Calculations on the reaction Ru(EtCp)* + H2 → RuH* + EtCpH on amorphous Si3N4 with 4.3 NH2 and 4.3 NH per nm², carrying the product of N-H* + Ru(EtCp)2 → N-Ru(EtCp)* + EtCpH (slab cell with a surface area of 1.16 nm²) with r²SCAN+rVV10 (remark: its edge-sharing tetrahedra may be unusually reactive; one patch of a glass that a learned potential made; the precursor's own reaction is doubtful; the slab has a lower form) yield a Ru-H distance of the bond formed in the reaction, in the product geometry of 1.58 Å.
With r²SCAN+rVV10, we obtain for the reaction RuEt(CO)2* + H2 → RuH(CO)2* + C2H6 (with further changes of bonds) on Si(100)-(2×1), with one H on each dimer atom, carrying the product of Si-H* + RuCpEt(CO)2 → Si-RuEt(CO)2* + CpH (1.18 nm² cell) (remark: other bonds change too) a Ru-H distance of the bond formed in the reaction, in the product geometry of 1.76 Å.
With r²SCAN+rVV10, we obtain for the reaction Ru(C5H5)* + H2 → RuH* + CpH on methylated amorphous SiO2 (a model of SiOCH), with 2.8 Si-CH3 and 1.4 OH per nm², carrying the product of O-H* + RuCp2 → O-Ru(C5H5)* + CpH (1.45 nm² cell) (remark: one patch of a glass that a learned potential made; the slab may have a lower form) a Ru-H distance of the bond formed in the reaction, in the product geometry of 1.57 Å.